Computed values

[PBEsol] Zr2CrWN4 (C2/m), on the lattice of Zr2TiWN4: calculated VBM–CBM gap = 0.00 eV
[HSE06] thallium lead bromide (Tl2PbBr4) (C2/m), -2.4% [100] uniaxial strain: calculated VBM–CBM gap = 2.95 eV
[PBEsol] YPt2B2C (I4/mmm): calculated VBM–CBM gap = 0.00 eV; vs experimental value: band gap 0 eV (LuNi2B2C type, a metal, no gap)
[PBEsol] nickel platinum selenide (NiPt3Se4) (Fmmm), lattice fixed to that of NiPt3S4: calculated VBM–CBM gap = 0.00 eV